HSE06 run on Ge, S-Si pair (S_Ge–Si_Ge), at the measured lattice, charge +1, spin 1/2, about Cs symmetry, nucleus: Ge with 4 Ge at 2.42 to 2.44 Å, 2.42 Å from the atom with the most spin (remark: the isotropic part lacks core polarization) finished: principal ⁷³Ge hyperfine value (smallest in size) = 1.04 MHz, principal ⁷³Ge hyperfine value (middle in size) = 1.79 MHz, principal ⁷³Ge hyperfine value (largest in size) = -2.87 MHz